{"compound": "amorphous Al2O3 between Mo(110) electrodes with 6.2 more O per nm²", "system": "interstitial B (1.2 Å outside the electrode's outer plane; nearest its centre are B at 0.0 Å, O at 1.4 Å and Mo at 2.2 Å) in a stack", "method": "PBEsol on r²SCAN geometries", "remark": "atoms' shifts narrowly missed their lab check; one small model of the interface; the stack has a lower, rebuilt form; includes a wider rearrangement of the stack; atoms move off their sites", "initial-state Al 2p binding energy shift due to the defect, for a single atom 3.5 Å from the defect centre [eV]": -0.05, "initial-state Mo 3d binding energy shift due to the defect, for a single atom 3.5 Å from the defect centre [eV]": -0.09}
{"compound": "Al₂O₃ film on the As-terminated In₀.₅Ga₀.₅As(001) substrate", "system": "As dangling bond (backed by one Al, one Ga and one In) with O in place of the As (charge 0; 0.7 Å into the In0.5Ga0.5As from the interface; nearest its centre are O at 0.0 Å, Al at 1.7 Å and Ga at 1.8 Å) in a stack", "method": "PBEsol on HSE06 geometries", "remark": "atoms' shifts narrowly missed their lab check; one small model of the interface; the alloy is an ordered stand-in", "initial-state Al 2p binding energy shift due to the defect, for a single atom 1.7 Å from the defect centre [eV]": -0.65, "initial-state Ga 2p binding energy shift due to the defect, for a single atom 1.8 Å from the defect centre [eV]": -0.37, "initial-state O 1s binding energy shift due to the defect, for a single atom 2.9 Å from the defect centre [eV]": -0.31, "defect-induced initial-state O 1s binding-energy shift for one atom 3.0 Å from the defect center (lower-valued of 2 site types at that distance) [eV]": -0.29, "defect-induced initial-state O 1s binding-energy shift for one atom 3.0 Å from the defect center (higher-valued of 2 site types at that distance) [eV]": -0.23, "initial-state O 1s binding energy shift due to the defect, for a single atom 3.3 Å from the defect centre [eV]": -0.11}